3-layer stack of H-MoTe2 in AbA CaC AcA stacking, stacking listed bottom to top, anions in uppercase / DFT-LDA (remark: not checked against measurements) / VBM relative to the vacuum level above: -4.986 eV / conduction-band minimum (CBM) measured from the upper-surface vacuum level: -4.173 eV
single-layer SnS2 stacked on polar single-layer Ga2S3 with the α-In2Se3 structure, 1×1 stacked on 1×1, lattice mismatch accommodated by straining the polar layer, polarized away from SnS2 with its sixfold-coordinated side in contact / r²SCAN+rVV10 (remark: not checked against measurements) / valence band maximum at 0.28 of the way from Γ to M relative to the upper vacuum level: -7.123 eV / proportion of the valence-band-edge state localised in layer 1 from the bottom: 5 % / proportion of the valence-band-edge state localised in layer 2 from the bottom: 95 % / conduction band edge at M with respect to the vacuum level above the slab: -5.160 eV / layer-projected weight of the conduction band minimum (CBM) on layer 1 from the bottom: 10 % / layer-projected weight of the conduction band minimum (CBM) on layer 2 from the bottom: 90 %
MoS2–WS2 bilayer stacked AbA–CbC with the upper WS2 layer rotated in plane by 180°, stacking order: bottom → top, anions: uppercase, in-plane lattices: strained to match / DFT-LDA (remark: not checked against measurements) / VBM relative to the vacuum level above: -5.612 eV / conduction-band minimum (CBM) measured from the upper-surface vacuum level: -4.292 eV
an antiparallel bilayer of PtSe2 on GaSe in AbbA CbA stacking, sites lettered from the bottom, anions in capitals, strained to a common lattice / DFT-LDA (remark: not checked against measurements) / VBM relative to the vacuum level above: -5.490 eV / conduction-band minimum (CBM) measured from the upper-surface vacuum level: -4.489 eV
2D SnS (monolayer, SnS prototype), biaxial strain ε = -2%, relaxation started from a polar configuration / r²SCAN+rVV10 (remark: not checked against measurements) / valence band maximum relative to the vacuum above (at 0.74 of the way from Γ to X): -4.823 eV / E_CBM(Γ) − E_vac (top side): -3.138 eV
a 4-layer stack of GaSe in AbbA BccB AbbA BccB stacking, sites lettered from the bottom, anions in capitals / DFT-LDA (remark: not checked against measurements) / VBM relative to the vacuum level above: -5.337 eV / conduction-band minimum (CBM) measured from the upper-surface vacuum level: -4.149 eV
single-layer HfS2 stacked on polar single-layer Ga2S3 with the α-In2Se3 structure, 1×1-on-1×1 heterostructure, misfit strain in the polar layer, its tetrahedral side in contact, its dipole directed toward HfS2 / rev-vdW-DF2 (remark: not checked against measurements) / VBM relative to the vacuum level above: -5.592 eV / conduction-band minimum (CBM) measured from the upper-surface vacuum level: -5.359 eV
Janus MoSSe homobilayer with atomic sequence S-Mo-Se-Se-Mo-S and stacking sequence AbA BcB from bottom to top, stacking listed bottom to top, anions in uppercase / rev-vdW-DF2 (remark: not checked against measurements) / VBM relative to the vacuum level above: -6.094 eV / conduction-band minimum (CBM) measured from the upper-surface vacuum level: -4.806 eV
AbBcBbA BcCaCcB-stacked bilayer WSi2N4 with parallel layer orientation, stacking listed bottom to top, anions in uppercase / DFT-LDA (remark: not checked against measurements) / VBM relative to the vacuum level above: -5.196 eV / conduction-band minimum (CBM) measured from the upper-surface vacuum level: -3.278 eV
6-layer MoSe2 slab with the stacking sequence AbA BcB CaC AbA BcB CaC, stacking listed bottom to top, anions in uppercase / rev-vdW-DF2 with spin-orbit coupling (remark: not checked against measurements) / energy of the valence band top at the Gamma point measured from the vacuum level above: -5.288 eV / proportion of the valence-band-edge state localised in layer 1 from the bottom: 0.00 % / proportion of the valence-band-edge state localised in layer 2 from the bottom: 0.00 % / proportion of the valence-band-edge state localised in layer 3 from the bottom: 5 % / proportion of the valence-band-edge state localised in layer 4 from the bottom: 25 % / proportion of the valence-band-edge state localised in layer 5 from the bottom: 50 %
a parallel bilayer of boron phosphide on WS2 in AbA Ca stacking, sites lettered from the bottom, anions in capitals, strained to a common lattice / r²SCAN+rVV10 (remark: not checked against measurements) / absolute K-point VBM position (referenced to the vacuum above): -5.304 eV / proportion of the valence-band-edge state localised in layer 1 from the bottom: 7 % / proportion of the valence-band-edge state localised in layer 2 from the bottom: 93 % / CBM energy at the K point referenced to the top-surface vacuum level: -4.196 eV / layer-projected weight of the conduction band minimum (CBM) on layer 1 from the bottom: 4 % / layer-projected weight of the conduction band minimum (CBM) on layer 2 from the bottom: 96 %
5-layer stack of WS2 in AbA BcB CaC BcB AbA stacking, stacking listed bottom to top, anions in uppercase / rev-vdW-DF2 with spin-orbit coupling (remark: not checked against measurements) / energy of the valence band top at the Gamma point measured from the vacuum level above: -5.269 eV / proportion of the valence-band-edge state localised in layer 1 from the bottom: 4 % / proportion of the valence-band-edge state localised in layer 2 from the bottom: 24 % / proportion of the valence-band-edge state localised in layer 3 from the bottom: 44 % / proportion of the valence-band-edge state localised in layer 4 from the bottom: 24 % / proportion of the valence-band-edge state localised in layer 5 from the bottom: 4 %
5-layer stack of MoS2 in AbA CaC AbA BcB CaC stacking, stacking listed bottom to top, anions in uppercase / optB86b-vdW (remark: not checked against measurements) / VBM relative to the vacuum level above: -5.589 eV / conduction-band minimum (CBM) measured from the upper-surface vacuum level: -4.639 eV
a bilayer of H-WSTe (S-W-Te from the bottom) on WSe2 in AbA BaB stacking, sites lettered from the bottom, anions in capitals, strained to a common lattice / rev-vdW-DF2 (remark: not checked against measurements) / VBM relative to the vacuum level above: -3.863 eV / conduction-band minimum (CBM) measured from the upper-surface vacuum level: -3.269 eV
bilayer of α-In2Se3-type Ga2Se3 (fourfold side down) in AbBcA CbBaC stacking, stacking listed bottom to top, anions in uppercase / DFT-LDA (remark: not checked against measurements; rough, as the gap is nearly or fully closed) / VBM relative to the vacuum level above: -6.168 eV / conduction-band minimum (CBM) measured from the upper-surface vacuum level: -6.103 eV
5-layer stack of WSe2 in AbA CaC BcB CaC AbA stacking, stacking listed bottom to top, anions in uppercase / r²SCAN+rVV10 (remark: not checked against measurements) / energy of the valence band top at the Gamma point measured from the vacuum level above: -5.122 eV / proportion of the valence-band-edge state localised in layer 1 from the bottom: 8 % / proportion of the valence-band-edge state localised in layer 2 from the bottom: 27 % / proportion of the valence-band-edge state localised in layer 3 from the bottom: 31 % / proportion of the valence-band-edge state localised in layer 4 from the bottom: 27 % / proportion of the valence-band-edge state localised in layer 5 from the bottom: 8 %
MoSe2/WSe2/MoSe2 trilayer with AbA BcB CaC stacking (bottom to top), stacking order: bottom → top, anions: uppercase, in-plane lattices: strained to match / r²SCAN+rVV10 (remark: not checked against measurements) / energy of the valence band top at the Gamma point measured from the vacuum level above: -5.241 eV / proportion of the valence-band-edge state localised in layer 1 from the bottom: 14 % / proportion of the valence-band-edge state localised in layer 2 from the bottom: 64 % / proportion of the valence-band-edge state localised in layer 3 from the bottom: 22 % / CBM energy at the K point referenced to the top-surface vacuum level: -4.096 eV / layer-projected weight of the conduction band minimum (CBM) on layer 1 from the bottom: 100 %
3-layer stack of MoSi2N4 in AbBcBbA BcCaCcB CaAbAaC stacking, stacking listed bottom to top, anions in uppercase / r²SCAN+rVV10 (remark: not checked against measurements) / energy of the valence band top at the Gamma point measured from the vacuum level above: -5.195 eV / proportion of the valence-band-edge state localised in layer 1 from the bottom: 89 % / proportion of the valence-band-edge state localised in layer 2 from the bottom: 11 % / proportion of the valence-band-edge state localised in layer 3 from the bottom: 0.00 % / CBM energy at the K point referenced to the top-surface vacuum level: -3.560 eV / layer-projected weight of the conduction band minimum (CBM) on layer 1 from the bottom: 0.00 %
R-type BN homobilayer with Ab Bc stacking, biaxially strained by +4%, stacking written from the bottom layer up, anion sites capitalized / r²SCAN+rVV10 (remark: not checked against measurements) / absolute K-point VBM position (referenced to the vacuum above): -6.096 eV / proportion of the valence-band-edge state localised in layer 1 from the bottom: 100 % / proportion of the valence-band-edge state localised in layer 2 from the bottom: 0.00 % / conduction band edge at M with respect to the vacuum level above the slab: -1.243 eV / layer-projected weight of the conduction band minimum (CBM) on layer 1 from the bottom: 35 % / layer-projected weight of the conduction band minimum (CBM) on layer 2 from the bottom: 65 %
bilayer HfS2 stacked AbC AcB with one layer rotated in plane by 180°, biaxially strained by +4%, stacking written from the bottom layer up, anion sites capitalized / optB86b-vdW (remark: not checked against measurements) / VBM relative to the vacuum level above: -6.632 eV / conduction-band minimum (CBM) measured from the upper-surface vacuum level: -5.161 eV
180°-twisted heterobilayer of PtSe2 atop HfS2 with the stacking sequence AbC BaC, stacking order: bottom → top, anions: uppercase, in-plane lattices: strained to match / optB86b-vdW (remark: not checked against measurements) / VBM relative to the vacuum level above: -5.711 eV / conduction-band minimum (CBM) measured from the upper-surface vacuum level: -5.370 eV
AbC BcA stacking configuration of parallel bilayer SnSe2, stacking listed bottom to top, anions in uppercase / optB86b-vdW (remark: not checked against measurements) / VBM relative to the vacuum level above: -6.069 eV / conduction-band minimum (CBM) measured from the upper-surface vacuum level: -5.650 eV
bilayer SnS2 stacked AbC AcB with one layer rotated in plane by 180°, biaxially strained by +4%, stacking written from the bottom layer up, anion sites capitalized / HSE06 on r²SCAN+rVV10 geometries (remark: not checked against measurements) / E_VBM − E_vac (top-side vacuum, k at 0.43 of Γ→K): -7.438 eV / proportion of the valence-band-edge state localised in layer 1 from the bottom: 49 % / proportion of the valence-band-edge state localised in layer 2 from the bottom: 51 % / conduction band edge at M with respect to the vacuum level above the slab: -5.219 eV / layer-projected weight of the conduction band minimum (CBM) on layer 1 from the bottom: 38 % / layer-projected weight of the conduction band minimum (CBM) on layer 2 from the bottom: 62 %
α-In2Se3 vdW bilayer stacked AbBcA BaCcB with fourfold coordination in the two outer cation planes, biaxially strained by +1%, stacking written from the bottom layer up, anion sites capitalized / r²SCAN+rVV10 (remark: not checked against measurements) / E_VBM − E_vac (top-side vacuum, k at 0.42 of Γ→K): -5.332 eV / proportion of the valence-band-edge state localised in layer 1 from the bottom: 51 % / proportion of the valence-band-edge state localised in layer 2 from the bottom: 49 % / E_CBM(Γ) − E_vac (top side): -4.382 eV / layer-projected weight of the conduction band minimum (CBM) on layer 1 from the bottom: 49 % / layer-projected weight of the conduction band minimum (CBM) on layer 2 from the bottom: 51 %
bilayer PtS2 stacked AbC AcB with one layer rotated in plane by 180°, biaxially strained by -2%, stacking written from the bottom layer up, anion sites capitalized / r²SCAN+rVV10 (remark: not checked against measurements) / E_VBM − E_vac (top-side vacuum, k at 0.26 of Γ→K): -6.139 eV / proportion of the valence-band-edge state localised in layer 1 from the bottom: 55 % / proportion of the valence-band-edge state localised in layer 2 from the bottom: 45 % / conduction-band minimum (CBM) located 0.71 of the way from Γ to K, measured from the upper-surface vacuum level: -4.714 eV / layer-projected weight of the conduction band minimum (CBM) on layer 1 from the bottom: 26 % / layer-projected weight of the conduction band minimum (CBM) on layer 2 from the bottom: 74 %
an antiparallel bilayer of GaSe-type AlTe on InSe in AbbA CbbC stacking, sites lettered from the bottom, anions in capitals, strained to a common lattice / HSE06 on r²SCAN+rVV10 geometries (remark: not checked against measurements) / E_VBM − E_vac (top-side vacuum, k at 0.19 of Γ→K): -5.666 eV / proportion of the valence-band-edge state localised in layer 1 from the bottom: 23 % / proportion of the valence-band-edge state localised in layer 2 from the bottom: 77 % / E_CBM(Γ) − E_vac (top side): -4.021 eV / layer-projected weight of the conduction band minimum (CBM) on layer 1 from the bottom: 93 % / layer-projected weight of the conduction band minimum (CBM) on layer 2 from the bottom: 7 %
0°-aligned HfSe2-on-ZrSe2 heterobilayer with AbC-BcA stacking order, stacking order: bottom → top, anions: uppercase, in-plane lattices: strained to match / rev-vdW-DF2 with spin-orbit coupling (remark: not checked against measurements; rough, as the gap is nearly or fully closed) / energy of the valence band top at the Gamma point measured from the vacuum level above: -5.479 eV / proportion of the valence-band-edge state localised in layer 1 from the bottom: 50 % / proportion of the valence-band-edge state localised in layer 2 from the bottom: 50 % / conduction band edge at M with respect to the vacuum level above the slab: -5.368 eV / layer-projected weight of the conduction band minimum (CBM) on layer 1 from the bottom: 82 % / layer-projected weight of the conduction band minimum (CBM) on layer 2 from the bottom: 18 %
an antiparallel bilayer of ZrSe2 in AbC AcB stacking, under a vertical pressure of 8 GPa, sites lettered from the bottom, anions in capitals / rev-vdW-DF2 (remark: not checked against measurements) / VBM relative to the vacuum level above: -5.688 eV / conduction-band minimum (CBM) measured from the upper-surface vacuum level: -5.286 eV
vdW heterobilayer with MoSe2 as the bottom layer and H-MoSTe as the top layer (Te-Mo-S, Te at the interface) in AbA CbC registry, stacking order: bottom → top, anions: uppercase, in-plane lattices: strained to match / optB86b-vdW (remark: not checked against measurements) / VBM relative to the vacuum level above: -6.130 eV / conduction-band minimum (CBM) measured from the upper-surface vacuum level: -5.352 eV
parallel heterobilayer of ZrS2 on GaSe with AbbA BcA stacking, stacking order: bottom → top, anions: uppercase, in-plane lattices: strained to match / DFT-LDA (remark: not checked against measurements) / VBM relative to the vacuum level above: -6.026 eV / conduction-band minimum (CBM) measured from the upper-surface vacuum level: -5.510 eV
monolayer MoS2 on a polar monolayer of α-In2Se3-type Ga2S3, 2×2 on √3×√3 cells, rotated by 30°, the polar layer strained to fit, the polar layer's dipole towards MoS2, which lies on its fourfold side / r²SCAN+rVV10 (remark: not checked against measurements) / valence band maximum relative to the vacuum above (at 0.50 of the way from Γ to K in the supercell's folded zone): -5.818 eV / proportion of the valence-band-edge state localised in layer 1 from the bottom: 100 % / proportion of the valence-band-edge state localised in layer 2 from the bottom: 0.00 % / conduction band minimum relative to the vacuum above (at K in the supercell's folded zone): -4.383 eV / layer-projected weight of the conduction band minimum (CBM) on layer 1 from the bottom: 0.00 % / layer-projected weight of the conduction band minimum (CBM) on layer 2 from the bottom: 100 %
AbA CaC configuration of single-layer MoSSe atop single-layer WSe2 with the Se face of the Se-Mo-S sandwich in contact, stacking order: bottom → top, anions: uppercase, in-plane lattices: strained to match / rev-vdW-DF2 with spin-orbit coupling (remark: not checked against measurements) / absolute K-point VBM position (referenced to the vacuum above): -5.785 eV / proportion of the valence-band-edge state localised in layer 1 from the bottom: 99 % / proportion of the valence-band-edge state localised in layer 2 from the bottom: 1 % / CBM energy at the K point referenced to the top-surface vacuum level: -4.762 eV / layer-projected weight of the conduction band minimum (CBM) on layer 1 from the bottom: 0.00 % / layer-projected weight of the conduction band minimum (CBM) on layer 2 from the bottom: 100 %